Computed values

β-silicon nitride, Nb at the Si position (Nb_Si), charge 0, spin 1/2, about Cs symmetry, nucleus: Nb with 5 N at 1.94 to 2.76 Å, part of the defect and with the most spin by DD-PBE0 on HSE06 geometries (remark: transition-metal guests' couplings missed their lab check; much of the isotropic part may be the PAW potential's error; the PAW potential put a test molecule's isotropic part far off; the orbital term is left out, and may be large) => ⁹³Nb isotropic hyperfine coupling constant -178 MHz
diamond-cubic germanium, Nb at a substitutional site (Nb_Ge), at the measured lattice, charge -1, spin 1, about Td symmetry, nucleus: Nb with 4 Ge at 2.53 Å, part of the defect and with the most spin by PBEsol on HSE06 geometries (remark: transition-metal guests' couplings missed their lab check; much of the isotropic part may be the PAW potential's error; the PAW potential put a test molecule's isotropic part far off; the orbital term is left out, and may be large) => ⁹³Nb isotropic hyperfine coupling constant 13.7 MHz